| Formula | Space group | Case | Method | Remark | Highest Γ-point phonon frequency [cm-1] |
|---|---|---|---|---|---|
| LiTiRhPb | F-43m | pressurized to 10 GPa | DFT-PBEsol | without LO-TO splitting | 422 |